{"compound": "B1 YbTe", "method": "AM05", "TO phonon at Γ [cm⁻¹]": 123, "experiment": "zone-centre TO phonon 98 cm⁻¹ (IR)"}
{"compound": "B1 RbI", "method": "RPBE", "TO phonon at Γ [cm⁻¹]": 52.1, "experiment": "zone-centre TO phonon 74.3 cm⁻¹ (rock-salt)"}